Calculated properties

| crystal | symmetry | functional | volume [Å³/atom] |
|---|---|---|---|
| Cu2Sc3GaO8 | R-3m | MACE-MPA-0 (machine-learned potential) | 11.8 |